triclinic CdKGeAs2 (P-1) / r²SCAN+rVV10 / splitting of the top two valence bands: 0.27 eV
orthorhombic SnBa2S4 (Pna21) / r²SCAN+rVV10 / effective mass of electrons: 4.90 m₀